Simulation summary

InMoO4 (space group Cmmm)
functional: HSE
lowest zone-center optical phonon frequency (negative if imaginary): -65.78 1/cm

CaCuLaRu (space group Amm2)
functional: HSE
lowest zone-center optical phonon frequency (negative if imaginary): 59.92 1/cm

AsCdGeSb (space group Cc), constrained to the CdSnAsSb lattice
functional: SevenNet-0 (machine-learned potential)
lowest zone-center optical phonon frequency (negative if imaginary): 33.07 1/cm

O9YZr4 (space group P1)
functional: GGA-PBEsol
lowest zone-center optical phonon frequency (negative if imaginary): 95.14 1/cm

SiZn4 (space group I4/m)
functional: HISS
lowest zone-center optical phonon frequency (negative if imaginary): 102.7 1/cm

AgCuPt (space group I4mm)
functional: GGA-PBEsol
lowest zone-center optical phonon frequency (negative if imaginary): 107.6 1/cm
ab-plane electron-phonon resistivity at 300 K: 2.912 μΩ-cm
c-axis resistivity due to electron-phonon scattering at 300 K: 3.858 μΩ-cm
λ: 0.148
mean free path l_e of conduction electrons at 300 K: 28.79 nm

CdSTe4Zn4 (space group I-4)
functional: GGA-PBEsol
lowest zone-center optical phonon frequency (negative if imaginary): 55.67 1/cm

NVW (space group P2/m)
functional: PET-OMAD-S (machine-learned potential)
lowest zone-center optical phonon frequency (negative if imaginary): 126.8 1/cm

AlClS (space group P3m1)
functional: HSE06+D3
lowest zone-center optical phonon frequency (negative if imaginary): 81.49 1/cm

AlPt4Ti (space group Cmmm), constrained to the TiCu4Al lattice
functional: MACE-MPA-0 (machine-learned potential)
lowest zone-center optical phonon frequency (negative if imaginary): -87.67 1/cm

Mg2Zn2S3Te (space group Amm2)
functional: MACE-MPA-0 (machine-learned potential)
lowest zone-center optical phonon frequency (negative if imaginary): 43.91 1/cm

AuBrNa2 (space group Fm-3m)
functional: r²SCAN
lowest zone-center optical phonon frequency (negative if imaginary): 63.71 1/cm

GeSn6C (space group P3m1), -1.2% biaxial strain in the (0001) plane
functional: PET-MAD-S 1.6 (machine-learned potential)
lowest zone-center optical phonon frequency (negative if imaginary): 25.31 1/cm

MgSSe2Zn2 (space group I-4m2), (100) plane strained biaxially by +1%
functional: GGA-PBEsol
lowest zone-center optical phonon frequency (negative if imaginary): 60.76 1/cm
mean κ_lat (T = 300 K): 11.44 W/mK
lattice thermal conductivity κ_⊥ (normal to c) at 300 K: 13.23 W/mK
average κ_L at 300 K (isotopically pure): 11.93 W/mK

As4Ga3In (space group Pmm2), +1% (010) biaxial strain, out-of-plane dimension fixed
functional: GFN1-xTB (tight binding)
lowest zone-center optical phonon frequency (negative if imaginary): 40.93 1/cm

Al3B4N7 (space group R3m), 2.5 GPa
functional: GGA-PBEsol
lowest zone-center optical phonon frequency (negative if imaginary): 109.4 1/cm
mean κ_lat (T = 300 K): 62.55 W/mK
lattice thermal conductivity κ_⊥ (normal to c) at 300 K: 68.33 W/mK
c-axis phonon thermal conductivity κ_ph at T = 300 K: 51.00 W/mK
average κ_L at 300 K (isotopically pure): 64.39 W/mK

IrPSe (space group P213)
functional: HSEsol+SOC
lowest zone-center optical phonon frequency (negative if imaginary): 134.9 1/cm

As4Ca3Cu2Sn2 (space group P-3m1)
functional: r²SCAN
lowest zone-center optical phonon frequency (negative if imaginary): 31.10 1/cm

AGGS (space group I-4)
functional: PET-OMAD-S (machine-learned potential)
lowest zone-center optical phonon frequency (negative if imaginary): 61.69 1/cm

CsPSSe2 (space group Immm), -1.6% strain applied along the [100] axis
functional: GGA-PBEsol
lowest zone-center optical phonon frequency (negative if imaginary): 27.26 1/cm

AsCs2SbSr2 (space group P4mm)
functional: PET-OMAD-S (machine-learned potential)
lowest zone-center optical phonon frequency (negative if imaginary): 22.14 1/cm

F6KNaSn (space group P312)
functional: SevenNet-0 (machine-learned potential)
lowest zone-center optical phonon frequency (negative if imaginary): 65.32 1/cm

Mg2V2Zr (space group I4/mmm)
functional: GGA-PBEsol
remark: not the ground state; doubtful
lowest zone-center optical phonon frequency (negative if imaginary): 81.27 1/cm

hcp Fe (space group P63/mmc), -1.5% biaxial strain in the (11-20) plane
functional: HSE
lowest zone-center optical phonon frequency (negative if imaginary): 265.4 1/cm

ZrN (space group P-62m), -1.2% biaxial strain in the (0001) plane
functional: HSE
lowest zone-center optical phonon frequency (negative if imaginary): 144.8 1/cm

NiAu2Sn2 (space group P-6m2)
functional: HSE
lowest zone-center optical phonon frequency (negative if imaginary): 32.22 1/cm

CSi5 (space group P-6m2), -1% strain applied along the [1-100] axis
functional: MEAM (force field)
lowest zone-center optical phonon frequency (negative if imaginary): 72.93 1/cm

AlCuNiTi (space group F-43m), +1% (001) biaxial strain, out-of-plane dimension fixed
functional: HSE
lowest zone-center optical phonon frequency (negative if imaginary): 123.5 1/cm

BaBi2Hf (space group R-3m)
functional: r²SCAN
lowest zone-center optical phonon frequency (negative if imaginary): 71.08 1/cm

CaIrCoSi2 (space group I-4m2)
functional: PET-OMat-S (machine-learned potential)
lowest zone-center optical phonon frequency (negative if imaginary): 171.8 1/cm

O4VW (space group Imm2)
functional: r²SCAN
remark: doubtful
lowest zone-center optical phonon frequency (negative if imaginary): -31.79 1/cm

S3Sb2Y4 (space group P-3m1), constrained to the Bi4Sb2S3 lattice
functional: HSE06+D3(BJ)
lowest zone-center optical phonon frequency (negative if imaginary): 37.49 1/cm